Simulation summary

According to r2SCAN, tetragonal Al2MgSe4 [I422] has an electron effective mass m* of 0.18 m0.
At the HISS+SOC level, LaPtNiSi [R3m] shows a volume of 19 Å^3/atom.
At the LDA level, tetragonal Ga2Ti6C [P4/mmm] (-1% uniaxial strain along [001]) shows a volume of 14 Å^3/atom.
At the vdW-DF2 level, Cs3Rb3Cl2Br4 [C2] (remark: doubtful) shows a hole conductivity effective mass (directional harmonic mean) of 1.848 m0.
At the r2SCAN level, rhombohedral Ga4HgSb4Te [R3m] shows a volume of 30 Å^3/atom.
At the PET-OMat-S (machine-learned potential) level, tetragonal Ru2WMg [P4/mmm] shows a polycrystalline shear modulus in the Voigt-Reuss-Hill approximation of 98.20 GPa, an E_Hill of 247.0 GPa, a stiffness matrix element C11 of 343.2 GPa, a stiffness matrix element C12 of 145.3 GPa, a stiffness matrix element C13 of 87.40 GPa and a stiffness matrix element C33 of 241.9 GPa.
At the PET-OMat-S+D3(BJ) (machine-learned potential) level, monoclinic ordered SnPtS3Te0.5Se0.5 [Cm] (remark: doubtful: it relaxed to a cell whose proportions differ from the given one's by over 8%) shows a polycrystalline shear modulus in the Voigt-Reuss-Hill approximation of 29.08 GPa, an E_Hill of 72.59 GPa, a maximum phonon frequency at Γ (simulation cell) of 323.3 cm^-1, a ΔH_mix relative to SnPtS3Se (Pm) and SnPtS3Te (Pm) of 1.261 meV atom⁻¹ and a Hill-averaged Poisson ratio of 0.248.
According to HSE06, NbCo2Cu [Fm-3m] (+0.75% biaxial strain in the (001) plane) has a theoretical energy band gap of 0.0 eV.
At the WC level, tetragonal Au3Ni [P4/mmm] shows an E_form of 0.0 eV per atom.
At the HSE06 level, trigonal ZrNbCGa [P-3m1] shows a theoretical energy band gap of 0.0 eV.
According to PBEsol, orthorhombic Bi3Pd4Zr3As [I222] has an E_form of -0.6 eV per atom.
According to LDA, NaIrS2 [R-3m] has a theoretical energy band gap of 0.9 eV.
At the r2SCAN level, trigonal Be6Te5O [P31m] shows a compression modulus of 71 GPa.
At the BLYP level, orthorhombic Zn2MgSSe2 [Cmc21] shows an E_form of -1.0 eV per atom.
According to PBEsol, monoclinic ScSrBaSbO6 [Cm] has a theoretical Eg (direct) of 3.655 eV.
According to HSE06, tetragonal ordered Ta2.5Nb0.5C2 [P4/m] has a theoretical energy band gap of 0.0 eV.